DFT results

[SOGGA] MoAl (P4/nmm), (100) facet, thickness t = 9.6 Å: surface energy = 2.93 J/m2
[DFT-HSE06] Hf3Cu4Si2 (P-62m), (10-10) surface, 16.2 Å film (remark: doubtful: it includes the strain energy of another functional's geometry): surface energy = 2.38 J/m2
[DFT-PBEsol] cubic K₂IrBr₆, (111) facet, thickness t = 17.6 Å: surface energy = 0.08 J/m2
[r2SCAN+SOC] CsBiN (C2/m), (010) facet, thickness t = 8.1 Å (remark: doubtful: the cell, or its vacuum, may be too small for this result): surface energy = 0.18 J/m2
[DFT (LDA)] ZnSe (P42/mnm), (110) surface, 12.1 Å film (remark: doubtful: it includes the strain energy of another functional's geometry): surface energy = 1.52 J/m2; vs measured: ZnSe (F-43m): surface energy 0.6 J/m² ((110) face, fracture energy, fracture experiments)
[SevenNet-l3i5 (machine-learned potential)] Hf2VN3 (P-3m1), (10-10) surface, 5.4 Å film: surface energy = 2.10 J/m2
[TPSS] SnGe₂Se₂Te (Cmc2₁), (110) facet, thickness t = 11.4 Å (remark: doubtful: it includes the strain energy of another functional's geometry): surface energy = 0.07 J/m2
[DFT-r2SCAN] Li₂SrSe₂ (P3̄m1), (112̄0) facet, thickness t = 12.9 Å: surface energy = 0.61 J/m2
[DFT-HSE06] VAlF₅ (Immm), (001) facet, thickness t = 3.8 Å: surface energy = 1.09 J/m2
[DFT-r2SCAN] Ba₂PtPdGa₆ (R3̄m), (112̄0) facet, thickness t = 9.8 Å (remark: doubtful: the cell's symmetry or starting geometry may have kept it from a lower structure): surface energy = 0.83 J/m2
[optB86b-vdW] NiBi4 (P4/nbm), (100) surface, 9.7 Å film (remark: doubtful: it includes the strain energy of another functional's geometry): surface energy = 0.58 J/m2
[DFT-r2SCAN] HfMnAu₄ (P4/mmm), (110) facet, thickness t = 9.8 Å (remark: doubtful: it includes the strain energy of another functional's geometry): surface energy = 1.15 J/m2
[r2SCAN+D3(BJ)-ATM] Ti₄Ru₅Sn (P4/mmm), (110) facet, thickness t = 8.7 Å (remark: doubtful: it includes the strain energy of another functional's geometry): surface energy = 2.58 J/m2
[DFT-r2SCAN] Pt₃Cu₂ (P4/m), (110) facet, thickness t = 12.9 Å: surface energy = 2.05 J/m2
[DFT-HSE06] HfNb4N5 (I4/m), (100) surface, 14.1 Å film (remark: doubtful: it includes the strain energy of another functional's geometry): surface energy = 1.81 J/m2
[DFT-PBEsol] Y₂ZnIn (P4/mmm), (110) facet, thickness t = 10.1 Å: surface energy = 1.14 J/m2